Calculated properties

When the F-La pair (F_O–La_Hf) in ferroelectric orthorhombic hafnium dioxide (charge -1, spin 1/2, on the O site with 3 Hf at a mean 2.10 Å, about C1 symmetry, nucleus: Hf with 7 O at 2.03 to 2.26 Å, 5.74 Å from the atom with the most spin) is calculated with DD-PBE0 on HSE06 geometries (remark: hardly checked against measurements for such a metal; this charge is never the stable one; the electron may be partly the host's own; the orbital term is left out, and may be large; the isotropic part lacks core polarization), the isotropic hyperfine coupling constant of ¹⁷⁷Hf is 15.6 MHz and the ¹⁷⁷Hf anisotropic hyperfine parameter b (A∥ = a + 2b) is 0.42 MHz. When the Ga-Ta pair (Ga_Hf–Ta_Hf) in ordered Hf₀.₅Zr₀.₅O₂ (space group Pc, monoclinic) (polar orthorhombic phase, Hf and Zr in alternate (001) planes, charge +1, spin 1/2, about C1 symmetry, nucleus: Hf with 7 O at 2.03 to 2.37 Å, 2.37 Å from the atom with the most spin) is calculated with r²SCAN on HSE06 geometries (remark: a lower, rearranged state exists; the isotropic part lacks core polarization), the isotropic hyperfine coupling constant of ¹⁷⁷Hf is -12.0 MHz and the ¹⁷⁷Hf anisotropic hyperfine parameter b (A∥ = a + 2b) is 0.35 MHz. We ran PBEsol on HSE06 geometries on the Al-N pair (Al_Si–N_O) in zircon-type hafnium(IV) silicate (charge +1, spin 1/2, about C1 symmetry, nucleus: Hf with 7 O at 2.01 to 2.43 Å and 1 N at 2.15 Å, 2.15 Å from the atom with the most spin) (remark: this charge is never the stable one; the isotropic part lacks core polarization) and found that its isotropic hyperfine coupling constant of ¹⁷⁷Hf is -12.2 MHz and its ¹⁷⁷Hf anisotropic hyperfine parameter b (A∥ = a + 2b) is -0.60 MHz. When the Hf-Si pair (Hf_Si–Si_N) in β-trisilicon tetranitride (space group P6₃/m, hexagonal) (charge -2, spin 1/2, on the N site with 3 Si at a mean 1.74 Å, about C1 symmetry, nucleus: Hf with 4 N at 2.07 to 2.93 Å, part of the defect, 2.78 Å from the atom with the most spin) is calculated with DD-PBE0 on HSE06 geometries (remark: the isotropic part lacks core polarization), the isotropic hyperfine coupling constant of ¹⁷⁷Hf is 66.2 MHz and the ¹⁷⁷Hf anisotropic hyperfine parameter b (A∥ = a + 2b) is 8.63 MHz.